Within PBE+D3(BJ), tin platinum sulfide (SnPtS₄) in C2/m (remark: doubtful) is found to have a hole eff. mass (directional harmonic avg.) of 0.580 m₀.